| Formula | Space group | Case | Theory | Result | measured |
|---|---|---|---|---|---|
| Gd2O2(SO4) | C2/c | - | r²SCAN | energy above the convex hull 0.0 meV/atom; cohesive energy 6.02 eV/atom; crystal density 6.68 g/cc | - |
| Zr12AgAl3 | P4/mmm | - | r²SCAN | D(EF) 0.91 per eV per atom | - |
| Ni4Pd | Immm | - | r²SCAN | log-log slope of magnetic moment versus volume 0.64; bulk modulus B 206 GPa | - |
| Ba3Fe2InO8 | P-3m1 | - | r²SCAN+U | V/N 15.9 Å^3/atom | - |
| Ba2ScRuO6 | Fm-3m | 99Ru Mössbauer parameters | r²SCAN | isomer shift at Ru nuclei with respect to a metallic Ru absorber 0.04 mm/s; Ru quadrupole coupling constant 0.00 mm/s; principal EFG component Vzz at the Ru site -0.025 ×10²¹ V/m²; Ru quadrupolar asymmetry parameter ηQ 0.00 | - |
| Mg6IrZn | I4/mmm | - | r²SCAN | ΔHf -0.16 eV/atom | - |
| K2PaUSe4 | P2/m | - | r²SCAN+rVV10 | ΔHf -1.59 eV/atom | - |
| Rb3Li2VF9 | C2/m | - | r²SCAN+U | saturation magnetisation μ_0M_s 0.053 T | - |
| HfZr3Ga2 | Fmm2 | - | r²SCAN | shortest Ga–Ga bond length 2.70 Å; closest Hf–Ga contact distance 2.86 Å; closest Zr–Ga contact distance 2.86 Å; shortest Zr–Zr bond length 2.88 Å | - |
| Ti2Mo | C2/m | - | r²SCAN | spectral extent of optical hyperbolicity 0.00 eV; average imaginary part of the interband relative permittivity (800–2500 nm) 50 | - |
| Sr2Mg15Zn2 | R-3m | - | r²SCAN | electron count per formula unit in the interstitial region 11.90 | - |
| NpCo2 | R3m | - | r²SCAN | largest spin magnetic moment in an atom-centered sphere 3.33 Bohr magnetons; energy of the lowest competing magnetic order relative to the lowest altermagnetic order -85 meV per magnetic atom | NpCo2 (cubic Laves phase (MgCu2 type), Fd-3m): ordered moment 0.5 μB (for Np, neutron diffraction or Mössbauer) |
| La3Pt4As2 | C2/m | - | r²SCAN | average QTAIM atomic volume of La 20.8 Å3; average QTAIM atomic volume of Pt 24.6 Å3; average QTAIM atomic volume of As 21.7 Å3 | - |
| Na2Ca3NpS6 | C2/m | - | r²SCAN | ΔHf -2.09 eV/atom | - |
| NaMg2RuH7 | P63/mmc | - | r²SCAN shifted to the HSE06 gap | direct absorption edge (α = 1 μm⁻¹) 4.80 eV; computed onset energy in excess of the band gap Eg 0.27 eV; direct absorption edge (α = 10 μm⁻¹) 5.83 eV; 589 nm absorption coefficient due to k-conserving transitions 0.00 per μm; theoretical maximum power conversion efficiency of a 0.5 μm thick solar cell from direct absorption 0.0 % | - |
| CaMnOS | Cmc21 | - | r²SCAN | largest spin magnetic moment in an atom-centered sphere 3.73 Bohr magnetons; energy of the lowest competing magnetic order relative to the lowest altermagnetic order -56 meV per magnetic atom | - |